{"compound": "CsBr2", "space_group": "C2/m, #12", "method": "r2SCAN meta-GGA", "incompressibility [GPa]": 10}
{"compound": "HgSbTeI", "space_group": "Cm, #8", "method": "PET-OMat-S (machine-learned potential)", "incompressibility [GPa]": 14}
{"compound": "ordered Rb0.5Li0.5HBr2", "space_group": "I222, #23", "method": "r2SCAN meta-GGA", "incompressibility [GPa]": 12}
{"compound": "Ba2CdSb2", "space_group": "Ibam, #72", "method": "DFT (PBEsol)", "incompressibility [GPa]": 35}
{"compound": "ScZrIn", "space_group": "P63/mmc, #194", "method": "DFT (PBEsol)", "incompressibility [GPa]": 89}
{"compound": "Rb8Na4Bi3As", "space_group": "Imm2, #44", "method": "MACE-MPA-0 (machine-learned potential)", "incompressibility [GPa]": 10}
{"compound": "Mg2Zn3S2Te3", "space_group": "R3m", "method": "SevenNet-l3i5 (machine-learned potential)", "incompressibility [GPa]": 46}
{"compound": "FePd2Ni6", "space_group": "C2/m, #12", "method": "DFT (PBEsol)", "incompressibility [GPa]": 216}
{"compound": "SrB2PtO6", "space_group": "R-3, #148", "method": "DFT (PBEsol)", "incompressibility [GPa]": 126}
{"compound": "MgLaY", "space_group": "I4mm, #107", "method": "DFT (PBEsol)", "incompressibility [GPa]": 38}
{"compound": "YSc2In2N5", "space_group": "I4/mmm, #139", "method": "PET-OMAD-S (machine-learned potential)", "incompressibility [GPa]": 176}
{"compound": "Mo3As", "space_group": "Pm-3n, #223", "method": "DFT (PBEsol)", "incompressibility [GPa]": 253}
{"compound": "Ta", "space_group": "Im-3m", "method": "r2SCAN meta-GGA", "incompressibility [GPa]": 201, "expt.": "bulk modulus = 190 GPa (adiabatic)"}
{"compound": "Sr3Mg2Au3Sn", "space_group": "Amm2, #38", "method": "DFT (PBEsol)", "incompressibility [GPa]": 49}
{"compound": "ordered Na0.5Li1.5CuAs", "space_group": "Pm, #6", "method": "PET-MAD-S 1.6 (machine-learned potential)", "incompressibility [GPa]": 38}
{"compound": "Sc3InCr2O12", "space_group": "Amm2, #38", "method": "PET-MAD-S 1.6 (machine-learned potential)", "incompressibility [GPa]": 153}
{"compound": "La4Al3Ga", "space_group": "C2/m", "method": "r2SCAN meta-GGA", "incompressibility [GPa]": 55}
{"compound": "TiCo7Ni", "space_group": "Imm2, #44", "method": "EAM (force field)", "incompressibility [GPa]": 165}
{"compound": "Co3Al", "space_group": "I4/mmm, #139", "method": "r2SCAN meta-GGA", "incompressibility [GPa]": 183}
{"compound": "ordered Cs0.5Rb0.5SrCl3", "space_group": "Cmmm, #65", "method": "PET-OMat-S+D3(BJ) (machine-learned potential)", "incompressibility [GPa]": 22}
{"compound": "ordered Sc3Al0.5Ga0.5O", "space_group": "Fmmm, #69", "method": "r2SCAN meta-GGA", "incompressibility [GPa]": 98}
{"compound": "SrIrZn2", "space_group": "P63/mmc", "method": "DFT (PBEsol)", "incompressibility [GPa]": 70}
{"compound": "ordered Hf0.5Zr0.5SiSe4", "space_group": "I-4, #82", "method": "PET-OMat-S (machine-learned potential)", "incompressibility [GPa]": 77}
{"compound": "NbNi3", "space_group": "P63/mmc, #194", "method": "PET-OMat-S (machine-learned potential)", "incompressibility [GPa]": 214}